Simulation summary

HSE06 + spin-orbit coupling predicts that Al0.75In0.25As/Al0.4375In0.5625P on a (001) Al0.75In0.25As substrate has an electron barrier from the first layer into the second of -0.133 eV, a hole barrier from the first layer into the second of 0.262 eV, a calculated first layer's gap of 1.929 eV and a calculated second layer's gap of 2.058 eV.
HSE06 + spin-orbit coupling gives In0.4375Ga0.5625As/In0.4375Al0.3125Ga0.25As on InP(001) an electron barrier from the first layer into the second of 0.297 eV, a hole barrier from the first layer into the second of 0.169 eV, a calculated first layer's gap of 0.627 eV and a calculated second layer's gap of 1.094 eV.
HSE06 + spin-orbit coupling gives CdTe/Zn0.3125Cd0.125Mg0.5625Te on a (001) CdTe substrate an electron barrier from the first layer into the second of 0.632 eV, a hole barrier from the first layer into the second of 0.286 eV, a calculated first layer's gap of 1.266 eV and a calculated second layer's gap of 2.185 eV.
HSE06 + spin-orbit coupling predicts that Cd0.375Mg0.625S0.125Te0.875/Mg0.4375Hg0.5625Te on a (001) CdTe substrate has an electron barrier from the first layer into the second of -0.674 eV, a hole barrier from the first layer into the second of -0.376 eV, a calculated first layer's gap of 2.019 eV and a calculated second layer's gap of 0.968 eV.